Calculated properties

Formula, Symmetry, Method, Colour parameter L*, CIELAB a*, "CIELAB b* (+ yellow, − blue)", Chroma in the CIE L*a*b* colour space
AgAu₆Sr₂Zn, "C2/m, monoclinic", DFT-r2SCAN, 83, -4, 6, 7
AlCaZn₃, "I4mm, tetragonal", DFT-r2SCAN, 83, -5, 11, 12
Y6Mg5Au, Cmmm, DFT-r2SCAN, 78, 2, 1, 2
Ga₃InPt₂Sc₂, "Cm, monoclinic", DFT-r2SCAN, 77, 0.00, 3, 3
V, Fd-3m, DFT-r2SCAN, 86, -2, 12, 12
InNi₆Zr, "P4/mmm, tetragonal", DFT-r2SCAN, 83, 0.00, 10, 10
MoNb₄Rh, "P2/m, monoclinic", DFT-r2SCAN, 85, 0.00, 6, 6
P₂Pd₂Y, "P4/nmm, tetragonal", DFT-r2SCAN, 74, -2, -1, 2
1T-SSeV, -, r²SCAN+rVV10, 73, -1, 14, 14
La₃PS₂, "Immm, orthorhombic", r²SCAN+rVV10, 42, -8, -21, 22
MgZn, Pm-3m, DFT-r2SCAN, 92, 9, 1, 10
SrLaZn10, Pmmm, DFT-r2SCAN, 84, -3, -1, 3
Cd₄Mg₃Zr, "P4/mmm, tetragonal", DFT-r2SCAN, 81, 1, 3, 3
Ca₂Ga₃Zn₂, "C2/m, monoclinic", DFT-r2SCAN, 83, -1, 1, 2
InSb₃, "P4/nmm, tetragonal", r²SCAN+rVV10, 88, -2, -1, 2
AuBa₂In, "P4/mmm, tetragonal", DFT-r2SCAN, 74, 4, 10, 11
Ca₂MgNi₄P₃, "P4̄m2, tetragonal", DFT-r2SCAN, 75, 1, 13, 13
CoMg₂Zr, "P4mm, tetragonal", DFT-r2SCAN, 77, 2, -3, 3
RuTaZr₂, "Imm2, orthorhombic", DFT-r2SCAN, 82, -2, 4, 4
CuNiPd₂, "P4/mmm, tetragonal", DFT-r2SCAN, 85, 0.00, 5, 5
Ti₂WZn, "P4/mmm, tetragonal", DFT-r2SCAN, 81, -1, -1, 2
Ni3IrSb8, P2/m, DFT-r2SCAN, 80, -1, -1, 2
MgAg2Zn3, C2/m, DFT-r2SCAN, 90, 1, -1, 1
CsTl4Sb2, Cmmm, r²SCAN+rVV10, 78, 1, 4, 4